Simulation summary

Task: estimate the vdW-DF2 result for trigonal Ti₂MoS₂Se₄ (P3m1) (lattice parameters set to Nb₂MoS₂Se₄ values) (remark: doubtful: the gap is so narrow that the bands may be crossed or inverted).
Answer: calculated band-gap energy 0.08 eV

Q: What does DFT (LDA) give for orthorhombic Zr₂Ag₂Mg₃Sn (Fmmm)?
A: The calculated band-gap energy is 0.00 eV.

Task: estimate the RS-DDH result for monoclinic SOI₂ (P2₁/m) (lattice parameters set to SOBr₂ values).
Answer: calculated band-gap energy 1.38 eV

Q: What does HISS give for rhombohedral Au₂NiSn (R3m)?
A: The calculated band-gap energy is 0.00 eV.

Q: What does HISS give for tetragonal Cd₄Ag₄Bi₃Sb (I4mm) (lattice parameters set to Mg₄Ag₄Bi₃Sb values)?
A: The calculated band-gap energy is 0.00 eV.

Q: What does HSE06+D3(BJ) give for triclinic C₉H₅N (P1̄) (under an applied pressure of 2 GPa)?
A: The calculated band-gap energy is 3.70 eV.

Q: What does GW (G0W0 from HSE06) give for NaLiWO4 (I-4)?
A: The calculated band-gap energy is 7.85 eV.

Task: estimate the HISS+SOC result for InBi4Se7 (P-3m1) (+2% biaxial strain in the (0001) plane).
Answer: calculated band-gap energy 0.00 eV

Q: What does DFT-HSE06 give for Mo2Ru (P-3m1)?
A: The calculated band-gap energy is 0.00 eV.

Task: estimate the DFT-HSE06 result for orthorhombic HfZr₃Mo₂Si₄ (Amm2) ((001) plane strained biaxially by +2%, remaining dimensions unchanged).
Answer: calculated band-gap energy 0.00 eV

Task: estimate the DFT-HSE06 result for rhombohedral BaSrLa₂N₂O₂ (R3m) (R3m ordering, 40% unlike pairs).
Answer: calculated band-gap energy 2.15 eV

Task: estimate the DFT-HSE06 result for orthorhombic KU₂S₆ (Immm).
Answer: calculated band-gap energy 0.00 eV

Task: estimate the r2SCAN+SOC result for La6Bi3PSe2 (C2/m).
Answer: calculated band-gap energy 0.00 eV

Q: What does DFT-HSE06 give for trigonal Zr₂CuAsP (P3m1) (under an applied pressure of 2.5 GPa)?
A: The calculated band-gap energy is 0.00 eV.

Q: What does DFT-r2SCAN give for monoclinic C₄H₆N₆O₃ (C2/c) ((001) biaxial strain, ε = +2.4%)?
A: The calculated band-gap energy is 2.61 eV.

Q: What does HSE06@PBE give for monoclinic In₃Ga₂AlP₆ (Pm) (under an applied pressure of 6 GPa)?
A: The calculated band-gap energy is 2.00 eV.

Task: estimate the HSE06@PBE result for monoclinic Mg₂Zn₂SiGeO₈ (Cm).
Answer: calculated band-gap energy 3.92 eV

Q: What does TASK give for tetragonal CaGa₂Po₄ (I422)?
A: The calculated band-gap energy is 0.29 eV.

Task: estimate the DFT (LDA) result for monoclinic WSnS₄ (Cm).
Answer: calculated band-gap energy 0.00 eV

Q: What does rSCAN give for trigonal TiMoTaC₃ (P3m1)?
A: The calculated band-gap energy is 0.00 eV.

Task: estimate the HISS result for VCoGe2 (P4/nmm) (+0.5% biaxial strain in the (001) plane).
Answer: calculated band-gap energy 0.00 eV

Task: estimate the DFT (LDA) result for tetragonal Y₅NiTe₄ (I4/m) (lattice parameters set to Y₅NiSe₄ values).
Answer: calculated band-gap energy 0.00 eV

Task: estimate the DFT-HSE06 result for trigonal Ti₃Ru₃C₄ (P3m1).
Answer: calculated band-gap energy 0.47 eV

Q: What does PBEsol+DMFT give for L21 TiCo₂Al (+3% [001] uniaxial strain, lateral dimensions fixed)?
A: The calculated band-gap energy is 0.00 eV.

Q: What does vdW-DF2 give for trigonal AgLi₂IrH₆ (P3̄m1) ((0001) biaxial strain, ε = -1%)?
A: The calculated band-gap energy is 2.40 eV.

Q: What does PBEsol+DMFT give for Ta5Ti3 (Im-3m)?
A: The calculated band-gap energy is 0.00 eV.

Q: What does vdW-DF-cx give for TaW2Ga (Ama2)?
A: The calculated band-gap energy is 0.00 eV.

Task: estimate the HSEsol result for C8H2Cl4O4 (C2/m) (on the lattice of C8H2Br4O4).
Answer: calculated band-gap energy 4.55 eV

Q: What does r2SCAN+rVV10 give for RuCoAl (Cmcm)?
A: The calculated band-gap energy is 0.00 eV.

Q: What does DFT-HSE06 give for orthorhombic Ag₆Cu₂Zn (Fmmm)?
A: The calculated band-gap energy is 0.00 eV.

Task: estimate the rev-vdW-DF2 result for α-CTa₂ (under an applied pressure of 5 GPa).
Answer: calculated band-gap energy 0.00 eV
Experiment gives CTa2 (P-3m1) at ambient pressure a band gap of 0 eV (a metal, no gap).

Task: estimate the HSE06+D3(BJ) result for orthorhombic C₂H₆S₂ (P2₁2₁2₁).
Answer: calculated band-gap energy 5.37 eV